GaSe (space group P6̄m2, no. 187) | r2SCAN+rVV10 | mean electron effective mass: 0.27 m_e; vs lab value: GaSe (phase not stated): electron mass = 1.6 m_e (along c, indirect-gap conduction band minimum)